Calculations on O3-LiMoO2 with LDA yield a theoretical VBM–CBM gap of 0.00 eV. With GLLB-SC, we obtain for PtH4 in I41md (+1% biaxial strain in the (001) plane) a theoretical VBM–CBM gap of 3.33 eV. With AM05, we obtain for Ti2VCu3 in P3m1 (at 6 GPa) a theoretical VBM–CBM gap of 0.00 eV. Calculations on V2N in R-3m with r²SCAN yield a theoretical VBM–CBM gap of 0.00 eV. In experiments on unstrained C (graphite, P63/mmc), the band gap is 0.0 eV (0 K). Calculations on graphite (C) in P63/mmc (+3% biaxial strain in the (0001) plane, other dimensions held) with vdW-DF yield a theoretical VBM–CBM gap of 0.00 eV. Calculations on ScGaN2 in P3m1 with rSCAN yield a theoretical VBM–CBM gap of 2.50 eV. In experiments on unstrained La2 O7 Sn2 (cubic, Fd-3m), the optical gap is 3.93 eV (hydrothermal powder, 13 nm crystallites, from absorption edge, UV-vis diffuse reflectance). With PBE0@PBE, we obtain for La2 O7 Sn2 in Fd-3m (ε_biax = -4.5% in the (001) plane) a theoretical VBM–CBM gap of 5.33 eV. As measured, GaN (wurtzite, P63mc) has a band gap of 3.39 eV (298 K). With HSE06@PBE, we obtain for GaN in P63/mmc a theoretical VBM–CBM gap of 2.30 eV. With HSE06@PBE, we obtain for YInN2 in Cmmm a theoretical VBM–CBM gap of 1.71 eV. Calculations on S2 Se2 Sn1 Ti1 in P2/m with PBE+D3(BJ) yield a theoretical VBM–CBM gap of 0.00 eV. With PBEsol, we obtain for Ta2Si4C5 in R-3m (at 1.5 GPa) a theoretical VBM–CBM gap of 0.00 eV. With PBEsol, we obtain for cubic perovskite PbMoO3 in Pm-3m (in the BaMoO3 lattice) a theoretical VBM–CBM gap of 0.00 eV. As measured, unstrained Hf1 O2 (monoclinic, P21/c) has a band gap of 5.7 eV. Calculations on Hf1 O2 in P4_2/nmc (ε_biax = -1% in the (001) plane) with HSE06@PBE yield a theoretical VBM–CBM gap of 6.49 eV. Calculations on Hf1 O6 Sn1 Sr2 in P4/mmm (at 6 gigapascals) with r²SCAN yield a theoretical VBM–CBM gap of 4.81 eV. With LDA, we obtain for C1 Ge1 Si2 in Cm (under +1.2% shear between [010] and [001]) a theoretical VBM–CBM gap of 0.00 eV. Experimentally, Si0.5Ge0.5 (alloy, amorphous) has an optical gap of 1.45 eV (film, hydrogenated a-Si,Ge:H, about 50 at.% Ge, glow discharge, Tauc plot). With GFN1-xTB (tight binding), we obtain for SiGe in P-6m2 (-1.6% uniaxial strain along [11-20]) a theoretical VBM–CBM gap of 0.00 eV. Calculations on Cd3 Se2 Sn1 Te2 in P4mm (ε_biax = +3% in the (001) plane) with r2SCAN+rVV10 yield a theoretical VBM–CBM gap of 0.00 eV. Measurements on unstrained Si3N4 (amorphous) find a band gap of 5.0 eV (298 K). With HSE06@PBE, we obtain for beta-Si3N4 (uniaxial [0001] strain of +2.4%, laterally clamped) a theoretical VBM–CBM gap of 5.22 eV. As measured, Mg0.5Zn0.5O (alloy) has a band gap of 4.5 eV (film). With PBEsol, we obtain for Mg1 O2 Zn1 in Cm (ε_biax = +1.5% in the (001) plane) a theoretical VBM–CBM gap of 1.80 eV. Experiment gives CdSnO3 (perovskite) a band gap of 3.0 eV. Calculations on CdSnO3 in C2/m with r²SCAN yield a theoretical VBM–CBM gap of 1.28 eV. Calculations on a 2D form of In8 S1 Se5 Te2 (uniaxial strain εyy = -3%, y in-plane and ⊥ shortest lattice vector) with HSE06@PBE yield a theoretical VBM–CBM gap of 2.42 eV. Calculations on Ag3 Cu2 Ni1 Sn2 in Pmm2 with LDA yield a theoretical VBM–CBM gap of 0.00 eV. With PBE, we obtain for Sn2GeSe3 in P-3m1 (+4.5% shear strain between [11-20] and [0001]) a theoretical VBM–CBM gap of 0.00 eV. With PBEsol, we obtain for BeZn3Te4 in P3m1 a theoretical VBM–CBM gap of 1.55 eV.